At the r2SCAN+rVV10 level, a Zn atom (in C2H5Zn; bonded to C, and to 2 O of the surface) of the adsorbed product of the step O-H* + ZnEt2 → O-ZnEt* + C2H6 on OH-terminated bixbyite Y2O3(111) with a bridging OH density of 3.1 nm⁻² (0.52 nm⁻² coverage) (remark: the product may have lower forms) shows a bond length Zn-C of 1.95 Å, a shortest bond length Zn-O (to the surface) of 1.91 Å, a longest bond length Zn-O (to the surface) of 2.18 Å and a height above the adsorbate-free surface's top heavy atom of 1.0 Å.